According to RPBE//rev-vdW-DF2, H atom transfer from adsorbed CH2NH2 to the Si-terminated NiSi2(111) surface, leaving CH2NH* has an activation barrier from the adsorbed reactant of 1.20 eV.
At the RPBE//rev-vdW-DF2 level, the reaction MoCp(CO)2* → MoCp(CO)* + CO* on Mo(321) (remark: the saddle has no imaginary mode on a rigid slab) shows an activation barrier from the adsorbed reactant of 0.18 eV.
According to optB88-vdW//rev-vdW-DF2, the reaction (Cp)* → CHCHCHCHCH* on Rh(111) precovered with 9.9 O per nm² (A = 1.01 nm²) (remark: the same calculation in rev-vdW-DF2 missed its lab check on clean surfaces' barriers; the layer rearranges into a higher form than its reference, and a lower one may exist; the search may have missed a lower arrangement of the layer) has an activation barrier from the adsorbed reactant of 1.74 eV, a reverse activation barrier from the adsorbed product of 0.19 eV and an energy of the transition state less that on the clean surface, both relative to the gas of 1.85 eV.
At the optB88-vdW//rev-vdW-DF2 level, the reaction Al(acac)(CH3)* → Al(CH3)* + acac* on Ni(111) (acac: acetylacetonate) (remark: the same calculation in rev-vdW-DF2 missed its lab check) shows an activation barrier from the adsorbed reactant of 1.16 eV.
According to optB88-vdW//rev-vdW-DF2, the reaction HCN* → CH* + N* on Si-terminated ZrSi2(021) (axes c < a < b) (remark: the same calculation in rev-vdW-DF2 missed its lab check) has an activation barrier from the adsorbed reactant of 1.20 eV and an energy of the transition state relative to the gas-phase reactant of -0.59 eV.
According to RPBE//rev-vdW-DF2, SiBrCH3* → CH3* + SiBr* on Si-terminated NbSi2(10-12) has an activation barrier from the adsorbed reactant of 1.13 eV.
According to r2SCAN+rVV10//rev-vdW-DF2, the reaction Ru(C6H6)(chd)* → Ru(chd)* + C6H6* on Ru(0001) precovered with 7.5 NH per nm² (1.59 nm² cell, chd: 1,3-cyclohexadiene) (remark: the same calculation in rev-vdW-DF2 missed its lab check on clean surfaces' barriers; the path may rise further; only an estimate, as no saddle converged) has an activation barrier from the adsorbed reactant of 1.44 eV and an energy of the transition state relative to the gas-phase reactant of 0.34 eV.
According to RPBE//rev-vdW-DF2, the reaction Si(CH3)3* → Si(CH3)2* + CH3* on Al-terminated θ-CuAl2(001) has an activation barrier from the adsorbed reactant of 1.08 eV.
At the RPBE//rev-vdW-DF2 level, SiI3CH3(a) → SiI2CH3(a) + I(a) on the Si-terminated (112) face of the tetragonal polymorph of WSi2 (remark: the reactant is unbound in this method, so this means little) shows an activation barrier from the adsorbed reactant of 0.31 eV.
At the rev-vdW-DF2 level, the reaction CH2CHCHCH2* → CH2CHCHCH* + H* on Si-terminated tetragonal MoSi2(112) (remark: this method missed its lab check) shows an activation barrier from the adsorbed reactant of 1.57 eV and an energy of the transition state relative to the gas-phase reactant of -0.69 eV.
At the r2SCAN+rVV10//rev-vdW-DF2 level, the reaction AlH2(dmap)* → AlH2* + dmap* on Al/Ni-terminated NiAl(110) (dmap: 1-dimethylamino-2-propoxide) (remark: the same calculation in rev-vdW-DF2 missed its lab check; only an estimate, as no saddle converged) shows an activation barrier from the adsorbed reactant of 1.61 eV and an energy of the transition state relative to the gas-phase reactant of -0.90 eV.
At the optB88-vdW//rev-vdW-DF2 level, NHNH(ads) → 2 NH(ads) on Ir(211) (remark: the same calculation in rev-vdW-DF2 missed its lab check) shows an activation barrier from the adsorbed reactant of 1.10 eV and an energy of the transition state relative to the gas-phase reactant of -1.86 eV.
At the rev-vdW-DF2 level, the breakup of surface-bound HCO into an adsorbed CO fragment and one hydrogen adatom on the scandium/silicon-terminated (010) face of ScSi (c the shortest axis, b the longest) (remark: this method missed its lab check; the program warned about an electronic state) shows an activation barrier from the adsorbed reactant of 0.67 eV.
According to RPBE//rev-vdW-DF2, the reaction Si2H6* → 2 SiH3* on Ru/Si-terminated CsCl-type RuSi(110) (remark: an adsorbate has partly split; it probably has a faster way to split) has an activation barrier from the adsorbed reactant of 0.93 eV.
According to RPBE//rev-vdW-DF2, CH3CHCH2N(CH3)CH3* → CH3CCH2N(CH3)CH3* + H* on Ni/Si-terminated NiSi(111) has an activation barrier from the adsorbed reactant of 1.44 eV.
At the rev-vdW-DF2 level, Br atom transfer from adsorbed SiBrCl2 to the Si-terminated Mo3Si(110) surface, leaving SiCl2* (remark: this method missed its lab check) shows an activation barrier from the adsorbed reactant of 0.19 eV.
According to optB88-vdW//rev-vdW-DF2, F atom transfer from adsorbed Al(C2H5)3F to the Al-terminated Al3Ti(110) surface, leaving Al(C2H5)3* (remark: the same calculation in rev-vdW-DF2 missed its lab check; only an estimate, as no saddle converged; a reactant or product has no intact minimum) has an activation barrier from the adsorbed reactant of 0.80 eV.
According to rev-vdW-DF2, the reaction cyclo[CH(SiH)CHCHCHCH]* → cyclo[CH(Si)CHCHCHCH]* + H* on Si-terminated PtSi(011) (axes b < a < c) (remark: this method missed its lab check) has an activation barrier from the adsorbed reactant of 0.49 eV.
According to rev-vdW-DF2, the reaction TiCpCl3* → TiCl3* + (Cp)* on Si-terminated C54-TiSi2(111) precovered with 8.8 Cl per nm² (A = 1.36 nm²) (remark: this method missed its lab check on clean surfaces' barriers; the surface itself rearranges; the layer rearranges into a lower form than its reference; counts from the reactant's rearranged layer; the top may be too high, as its layer is in a higher form than the reactant's; the search may have missed a lower arrangement of the layer; may include a further rebuilding of the surface; a lower path may have been missed; only an estimate, as no saddle converged) has an activation barrier from the adsorbed reactant of 3.83 eV.
According to rev-vdW-DF2, the reaction MoO2(NH3)Cl* → MoO2(NH2)Cl* + H* on Mo/N-terminated β-Mo2N(001) (remark: this method missed its lab check) has an activation barrier from the adsorbed reactant of 0.50 eV.
According to rev-vdW-DF2, the reaction Al(MeCp)* → Al* + (MeCp)* on Al/Sc-terminated Al3Sc(111) (remark: this method missed its lab check; DFT didn't follow the whole path) has an activation barrier from the adsorbed reactant of 0.36 eV and an energy of the transition state relative to the gas-phase reactant of -1.49 eV.
At the optB88-vdW//rev-vdW-DF2 level, H atom transfer from adsorbed SiHF2 to the Si-terminated TaSi2(10-12) surface, leaving SiF2* (remark: the same calculation in rev-vdW-DF2 missed its lab check) shows an activation barrier from the adsorbed reactant of 0.33 eV.
At the optB88-vdW//rev-vdW-DF2 level, the reaction CCCHCHCHO* → CCCHCCHO* + H* on Cu(111) (remark: the same calculation in rev-vdW-DF2 missed its lab check) shows an activation barrier from the adsorbed reactant of 1.20 eV.
According to r2SCAN+rVV10//rev-vdW-DF2, the decomposition of adsorbed Rh(cyclo[CCHCHCHCH])(C2H4)2 to adsorbed Rh(C2H4)2 and adsorbed cyclo[CCHCHCHCH] on the Al/Rh termination of RhAl(110) (remark: the same calculation in rev-vdW-DF2 missed its lab check) has an activation barrier from the adsorbed reactant of 0.61 eV.